Calculated properties

Calculations on a surface Ir atom (bonded to 9 Ir, and to Al of the adsorbate; level with the adsorbate-free surface's top heavy atom) beside intact adsorbed AlEt3 on bare Ir(111) surface (adsorption density 0.98 nm⁻²) with r2SCAN+rVV10 (remark: partly dissociated, with a bond stretched by over 18%) yield a smallest bond length d(Ir–Ir) of 2.65 Å, a max. Ir-Ir bond distance of 2.85 Å and a substrate–adsorbate bond distance d(Ir–Al) of 2.43 Å.